[DFT (r2SCAN)] sapphire (alumina), vanadium at the Al position: V–O nearest-neighbour bond length for charge +1 = 1.82 Å, V off-site displacement, q = +1 = 0.03 Å, V–O nearest-neighbour bond length for charge 0 = 1.95 Å, V off-site displacement, q = 0 = 0.02 Å, V–O nearest-neighbour bond length for charge -1 = 2.03 Å, V off-site displacement, q = -1 = 0.01 Å
[optB88-vdW//rev-vdW-DF2] breakdown of Ru(CH3)Cl(CO)3 already adsorbed on ruthenium (0001) into RuCl(CO)3* and CH3* (remark: this method puts whole depositions too far uphill): Δ_rE for separately adsorbed species = -0.70 eV